We ran DFT (r2SCAN) on the point defect Pd_i in monoclinic WO3 (P2_1/c) (remark: the spin is unsure; a lower state may be missing) and found that its on-site magnetic moment of Pd in the +1 charge state, integrated over the PAW sphere is 0.76 Bohr magnetons.